* WO3 in P21/c, Al on W's site: r2SCAN (remark: this charge state isn't settled) local magnetic moment on the Al atom in charge state +2, within its PAW sphere 0.00 Bohr magnetons, local magnetic moment on the Al atom in charge state 0, within its PAW sphere 0.00 Bohr magnetons
* Pd₂In in Pnma, r2SCAN structure, axes b < a < c: PBEsol ballistic-limit conductance per cross-sectional area, current crossing the (001) plane 0.667 ×10¹⁵ S/m², ballistic-limit conductance per cross-sectional area, current crossing the (100) plane 0.414 ×10¹⁵ S/m², ballistic-limit conductance per cross-sectional area, current crossing the (010) plane 0.598 ×10¹⁵ S/m², ballistic-limit conductance per cross-sectional area, current crossing the (110) plane 0.537 ×10¹⁵ S/m², ballistic-limit conductance per cross-sectional area, current crossing the (101) plane 0.488 ×10¹⁵ S/m², ballistic-limit conductance per cross-sectional area, current crossing the (011) plane 0.651 ×10¹⁵ S/m²
* free pair of neutral lithium and krypton atoms, lowest electronic state found, relative to the separate atoms: scalar-relativistic CCSD(T) (remark: not checked against measurements) energy relative to the separated atoms at R = 2.4 Å 0.265 eV, energy relative to the separated atoms at R = 2.6 Å 0.179 eV, energy relative to the separated atoms at R = 2.8 Å 0.131 eV, energy relative to the separated atoms at R = 3 Å 0.099 eV, energy relative to the separated atoms at R = 3.25 Å 0.067 eV
* amorphous HfO2 on amorphous In3GaZn2O8, O atom (bonded to 4 Hf at 2.09 to 2.51 Å; 1.9 Å into the amorphous HfO2 from the interface) in a stack: PBEsol ΔSCF on HSE06 geometries (remark: atoms' shifts narrowly missed their lab check; one small model of the interface; includes this model's interface dipole) O 1s core-level shift with respect to the mean binding energy in the a-In₃GaZn₂O₈ interior -0.02 eV, O 1s binding energy shift without final-state screening, measured from the average line inside the amorphous In₃GaZn₂O₈ -0.16 eV, electronic relaxation contribution to the O 1s BE shift from the average over interior oxygen atoms of the amorphous In₃GaZn₂O₈ 0.14 eV
* Ta2N in P-31m, Au on N's site, the lowest of the inequivalent sites: optB86b-vdW on r2SCAN geometries (remark: not checked against measurements) heat of solution of gold (references: bulk Au, N₂) 8.88 eV
* free pair of neutral iron and germanium atoms, lowest electronic state found, relative to the separate atoms: scalar-relativistic PBE0 (remark: not checked against measurements) energy relative to the separated atoms at R = 0.6 Å 712.5 eV, energy relative to the separated atoms at R = 0.7 Å 426.1 eV, energy relative to the separated atoms at R = 0.8 Å 259.8 eV, energy relative to the separated atoms at R = 0.9 Å 158.5 eV, energy relative to the separated atoms at R = 1 Å 97.46 eV, energy relative to the separated atoms at R = 1.1 Å 60.18 eV
* amorphous 4:1:1 indium-gallium-zinc oxide, nearest metal to an H on metal at interstitial H (charge -1): r2SCAN ΔSCF (remark: not checked against measurements; a learned potential made the glass; some sites include a lasting rearrangement of the glass; most sites probably have a lower form) 1-standard-deviation spread of the Zn 2p XPS chemical shift over the 5 sites at which that atom is zinc 0.11 eV
* SF₆ on fluorinated m-HfO₂(1̄11), surface F density 18.3 × 10¹⁴ cm⁻², coverage 0.76 per nm², intact: HSE06-D3//r2SCAN+rVV10 (remark: not checked against measurements; the surface is metastable, as it has a lower form) E_ads (negative for stable adsorption) -0.29 eV
* free pair of neutral palladium and osmium atoms, lowest electronic state found: scalar-relativistic r2SCAN energy of the highest occupied orbital at an internuclear distance of 0.4 Å -4.87 eV, energy of the highest occupied orbital at an internuclear distance of 0.45 Å -4.19 eV, energy of the highest occupied orbital at an internuclear distance of 0.5 Å -3.92 eV, energy of the highest occupied orbital at an internuclear distance of 0.6 Å -4.73 eV, energy of the highest occupied orbital at an internuclear distance of 0.7 Å -4.66 eV, energy of the highest occupied orbital at an internuclear distance of 0.8 Å -4.38 eV
* gaseous NO, 10 Pa in 100 Pa of N2: unimolecular rate theory on ωB97M-V//PBE0-D3(BJ) (remark: this method missed its lab check on main-group rates; unsure, as CCSD(T) disagrees) log10 of the upper-bound overall first-order rate of one-step unimolecular decomposition in s⁻¹ at 100 °C -81.6, log10 of the upper-bound overall first-order rate of one-step unimolecular decomposition in s⁻¹ at 200 °C -62.9, log10 of the upper-bound overall first-order rate of one-step unimolecular decomposition in s⁻¹ at 300 °C -50.8, log10 of the upper-bound overall first-order rate of one-step unimolecular decomposition in s⁻¹ at 400 °C -42.2
* polar orthorhombic (Pca21) Hf0.5Zr0.5O2 with Sb on 12.5% of the cation sites and compensating vacancies on 3.12% of the O sites, stress-free, one quasi-random Hf14Zr14Sb4O62 cell, lowest unconstrained path found for polarization reversal in 32 formula units: PBEsol (remark: not checked against measurements) polarization reversal barrier 31.3 meV per formula unit
* amorphous 1:3:6 indium-gallium-zinc oxide, O atom (neighbours Ga at 1.83 Å (which has 4 O), Ga at 1.85 Å (4 O), Ga at 2.05 Å (6 O)), defect-free, quenched sample 3, 1 eV broadening, energy scale calibrated to ZnO's measured peak: r2SCAN with a full core hole (remark: not checked against measurements; a learned potential made the glass) peak absorption cross section at the oxygen K edge (1st peak out of 3) 1.15 Mb, absolute height of the 2nd of 3 peaks in the oxygen K-edge absorption spectrum 0.96 Mb, O K-edge absorption cross section at the 3rd of 3 peaks 0.32 Mb
* wurtzite-structure GaN containing 8.33 at.% lithium and 8.33 at.% phosphorus relative to total cations, stress-free, one quasi-random Ga40Li4P4N48 cell: r2SCAN+rVV10 average effective coordination number of Ga 3.7, mean interatomic distance from Ga to its bonded neighbors 1.926 Å, average effective coordination number of Li 3.9, mean interatomic distance from Li to its bonded neighbors 2.007 Å, average effective coordination number of P 3.8, mean interatomic distance from P to its bonded neighbors 1.688 Å
* pseudomorphic Ir/Ta(100): PBEsol (remark: the same calculation in r2SCAN+rVV10 missed its lab check on wetting) differential formation energy per atom of monolayer 1, unstrained bulk metal reference (wetting if negative) -1.19 eV, energy cost per atom of growing monolayer 2 from strain-free bulk metal 1.01 eV, energy cost per atom of growing monolayer 3 from strain-free bulk metal 0.43 eV, surface energy change Δγ at 1 ML, with the film metal referenced to its bulk -1.77 J/m², binding energy per atom of the first monolayer relative to free atoms (positive = bound) 9.57 eV, overlayer-to-subsurface energy difference per atom, E_sub − E_surf, for the first ML capped by one substrate layer 0.47 eV
* thermal atomic layer deposition of CoSi from CoCl₂, followed by SiHCl₃ and then H₂, on the mixed Co/Si-terminated CoSi(100) surface, doses: 10 Pa for 2 s then 100 Pa for 10 s then 100 Pa for 10 s, with 5 s purges: a mean-field microkinetic model on rev-vdW-DF2 (worse than guessing on published processes) (remark: this model missed its lab check; growth from the precursor alone may be false; some by-products' volatility is assumed; a dose's limit may be the assumed depth at some temperatures) maximum ALD window temperature in a 50–400 °C scan 400 °C
* non-crystalline InGaZnO₄, Zn atom (bonded to 4 O at 1.89 to 2.01 Å) (the lower in coupling of 2 such), defect-free, quenched sample 6: r2SCAN (remark: such values missed their lab check; a learned potential made the glass) ⁶⁷Zn quadrupole coupling C_Q (eQV_zz/h) -21.5 MHz, asymmetry η_Q of the quadrupole coupling tensor 0.69
* α-GaN, Rh_Ga, net spin 0 μB at charge +2 and 1 μB at charge +1: HSE06 ΔQ (+2/+1) 1.54 amu^½ Å, maximum atomic displacement between charge states +2 and +1 0.14 Å
* pristine α-Al₂O₃(0001), surface O atom (bonded to 2 Al, and to Ta of the adsorbate; 0.3 Å above the adsorbate-free surface's top heavy atom) beside reacted Ta(NMe2)5 (split into C8H24N4Ta (on Al and O) and C2H6N (on Al)), coverage 0.73 per nm²: r2SCAN on r2SCAN+rVV10 geometries (remark: other products may be lower) net Bader charge of the oxygen atom in the ground state -1.52 e, Bader charge on core-ionised O, counting the hole's positive charge -0.91 e
* A-La₂O₃, Hᵢ, charge +1, Cs symmetry, local vibrational mode: the highest of 3, mainly a stretch of O-H: PBEsol at r2SCAN's lattice (remark: the structure may be metastable in r2SCAN; rough, as the stretch pulls hard on its neighbours) ω_harm 3231 cm^-1
* CoAl in Pm3̄m, freestanding 1.8 nm thick membrane with (110) surface orientation, made, 9 atomic layers: PBEsol (remark: not checked against measurements) energy per atom relative to the bulk crystal at 0 K 0.188 eV atom⁻¹, excess energy per unit nominal surface area at 0 K 2.40 J/m²
* otherwise H-covered Si(001)-(2×1) with SB steps (rebonded), reaction PH3(g) → PH2* + H* (dissociative adsorption) at the two atoms of the upper terrace's last dimer (bare Si and bare Si), 4.73 nm² cell: r2SCAN+rVV10 (remark: not checked against measurements) binding energy before reaction (negative if bound) -0.92 eV, reaction energy relative to the separated reactants -2.35 eV
* bare (110) face of molybdenum, reaction Hf(NMe2)4 → C8H23HfN4* + H* (by C-H scission; Hf(NMe2)4 = tetrakis(dimethylamido)hafnium) at a full inhibitor layer of butanethiol (bound by BuSH → C4H9S* + ½ H2; 5.9 per nm²), 1.54 nm² cell: rev-vdW-DF2//r2SCAN+rVV10 (remark: not checked against measurements; from a constrained structure, not a true saddle; the inhibitors move aside, over an unknown barrier) TS energy relative to separated reactants 5.88 eV, reaction barrier from the adsorbed state 6.42 eV, increase in TS energy caused by the inhibitor, relative to the uninhibited surface, each at its best site 8.70 eV
* RP-structured Ba₂ZrO₄, (001) film at -2% biaxial strain, space group I4/mmm, the ideal Ruddlesden-Popper cell's axes a ≤ b, single domain at 0 K and fixed strain: r2SCAN+rVV10 with PBEsol's Born charges and ε∞ (remark: not checked against measurements) average static dielectric constant 27.5, out-of-plane static dielectric constant 22.5, zero-frequency relative permittivity along a 30.0, static κ along the b axis 30.0, c-axis static dielectric constant 22.5
* amorphous SiO₂ surface with an OH density of 4.1 nm⁻², reaction [C5H8O2]H* + RuO4 → [C5H8O2]ORuO2(OH)* at a full inhibitor layer of pivalic acid (bound by tBuCOOH + OH* → C5H9O2* + H2O; 2.8 per nm²), less one molecule per cell,, 1.45 nm² cell, gas at 10 Pa: transition-state theory on optB88-vdW//r2SCAN+rVV10 (remark: not checked against measurements; one patch of a glass that a learned potential made; the slab has a lower form; with estimated vibrations) log10(r_net / s⁻¹) per site at 150 °C, competing reactions neglected -7.9, log10(r_net / s⁻¹) per site at 250 °C, competing reactions neglected -6.3, log10(r_net / s⁻¹) per site at 350 °C, competing reactions neglected -5.1